Calculated properties

Experiment gives bulk KCl (Fm-3m) a band gap of 8.7 eV (single crystal, direct). At the GGA-PBE level, the (110) surface of B2 KCl (Pm-3m) (10.9 Å film) shows a calculated smallest valence-to-conduction band gap at the same k-point of 4.200 eV.

At the HSE06@PBE level, rhombohedral STeZn₂(112̄0) surface (No. 160) (4.0 Å thick film) shows a calculated smallest valence-to-conduction band gap at the same k-point of 3.604 eV.

According to GGA-PBEsol, monoclinic AlInO₃ (No. 12) has a calculated smallest valence-to-conduction band gap at the same k-point of 2.632 eV.

According to GGA-PBE, ZrTiN2O (Cc) has a calculated smallest valence-to-conduction band gap at the same k-point of 1.845 eV.

According to HSE06@PBE, zircon-type hafnium(IV) silicate(1 1 0) surface (9.4 Å thick film) has a calculated smallest valence-to-conduction band gap at the same k-point of 6.140 eV.

At the HSE06@PBE level, monoclinic GeO₄Sn(0 0 1) surface (No. 14) (5.1 Å thick film) shows a calculated smallest valence-to-conduction band gap at the same k-point of 2.572 eV.

In experiments on Ag2O (Pn-3m), the band gap is 1.46 eV (p-type). At the PBE+D3(BJ) level, cubic disilver oxide(1 1 1) surface (5.4 Å thick film) shows a calculated smallest valence-to-conduction band gap at the same k-point of 0.734 eV.

According to HSE06 hybrid DFT, cubic ReSTe (No. 216) has a calculated smallest valence-to-conduction band gap at the same k-point of 1.149 eV.